Simulation summary

the reactant complex of the gas-phase protolysis Ni(CH3O)Cl + CH3OH → Ni(CH3O)2 + HCl, triplet
functional: PW6B95-D3(BJ)//ωB97X-D3(BJ)
remark: not checked against measurements
H − H(separated reactants) at 298 K: -67.0 kJ/mol

clean NiSi(010) surface (indexed in Pnma with b as the shortest axis), F atom (bonded to Ta; F-Ta 1.86 Å; one of 2 alike) of intact adsorbed TaF5, coverage 0.89 × 10¹⁴ cm⁻²
functional: RPBE ΔSCF on r²SCAN+rVV10 geometries
remark: not checked against measurements; the thin slab distorts; the surface is metastable, as it has a lower form; partly dissociated, with a bond stretched by over 18%; at best metastable, as a reacted form is lower
ΔEB(F 1s) + Φ(adsorbate-free surface), relative to the average over 5 F bonded to Ta in gaseous TaF5: -3.45 eV

single CuInP2S6-type layer of CuInP2Se6, at +2% biaxial strain, in a form with the mobile ion in the middle plane, moved towards the phosphorus, on the polar form's lattice
functional: r2SCAN
remark: not checked against measurements
ΔE relative to the polar state: 188.06 meV per 10-atom cell

hydroxylated α-quartz SiO2(0001) (9.7 geminal silanols/nm²), etch step (*O)2SiF(OH) + HF(g) + H2O(g) → (*O)2SiF2 + H2O(g) + H2O(g) (HF replacing OH, with H2O as the proton's relay), 1.44 nm² surface cell
functional: transition-state theory on RPBE//r²SCAN+rVV10
remark: r2SCAN+rVV10 missed its lab check on barriers
decadic logarithm of the barrier-crossing rate constant in s⁻¹ from the adsorbed state at 25 °C: -7.8
decadic logarithm of the barrier-crossing rate constant in s⁻¹ from the adsorbed state at 250 °C: 0.9
decadic logarithm of the barrier-crossing rate constant in s⁻¹ from the adsorbed state at 600 °C: 5.5

HF adsorbed at 1.0 nm⁻² on fluorinated bixbyite Y2O3(111) bearing 3.1 bridge-bonded F per nm², 1.94 nm² surface cell
functional: HSE06//r²SCAN+rVV10
change in vacuum level on surface modification, aligned to the potential in the slab interior: -0.31 eV

bixbyite In2O3 in Ia-3, Pb on In's site, C2-symmetric In site, charge +1, no free-carrier scattering, 1e20 defects/cm³, 300 K, relaxation-time approximation
functional: PBEsol (partly with r²SCAN force constants) + T-matrix and Boltzmann transport
remark: the same calculation in r2SCAN missed its lab check on dopants that give free carriers; the defect's scattering is probably a little low
frequency below which phonons contribute 50% of κL: 1.4 THz
phonon mean-free-path threshold below which 50% of heat conduction occurs: 120 nm

bond scission of adsorbed HCOOH that gives CHOH* and O* on platinum (111)
functional: RPBE//rev-vdW-DF2
Ea from the adsorbed reactant: 1.78 eV
transition-state energy referenced to the vapour-phase reactant: 1.82 eV

an O vacancy in amorphous In-Ga-Zn oxide (In:Ga:Zn = 2:1:3), mean over sites
functional: HSE06 (relaxed in HSE06)
remark: a learned potential made the glass; not checked against measurements
minimum single-hop barrier for vacancy migration, q = +2: 0.61 eV